Task: estimate the HSE06 ΔSCF on r2SCAN+rVV10 geometries result for a Br atom (bonded to C of the surface; accepting an H bond from O) of reacted HBr (split into CH3Br (with CH3 from the slab, with no bond to the surface) and H (on O)) on α-cristobalite SiO$_2$(101) with a surface OCH$_3$ density of 4.9 nm⁻² (coverage 0.61 per nm²) (remark: its lab check passed, but had no case like this; other products may be lower).
Answer: core-level Br 3d5/2 binding energy (from the vacuum level of the adsorbate-free surface, calibrated to one measured line) 75.41 eV

Task: estimate the r2SCAN ΔSCF on r2SCAN+rVV10 geometries result for a Br atom (in Br3Sn; bonded to Sn) of the adsorbed product of the step O-H* + SnBr4 → O-SnBr3* + HBr on hydroxylated wurtzite ZnO(0001) surface with 5.6 OH per nm² in bridge sites (coverage 0.92 per nm²) (remark: its lab check passed, but had no case like this; the slab has an unscreened polarization field; the slab's own field lowers the top's lines by roughly 0.2 eV against the substrate's; the product may have lower forms; less sure, as electrons probably drifted into a level that the hole pulls down).
Answer: core-level Br 3d5/2 binding energy (from the vacuum level of the adsorbate-free surface, calibrated to one measured line) 72.74 eV

Task: estimate the r2SCAN ΔSCF on r2SCAN+rVV10 geometries result for a Br atom (no bond to the surface; accepting 3 H bonds from N) of reacted HBr (split into Br (with no bond to the surface) and H (on N)) on TiN(111) with a complete NH monolayer at the would-be N positions (coverage 1.08 per nm²) (remark: its lab check passed, but had no case like this; an idealized termination; other products may be lower).
Answer: core-level Br 3d5/2 binding energy (from the Fermi level, calibrated to one measured line) 67.53 eV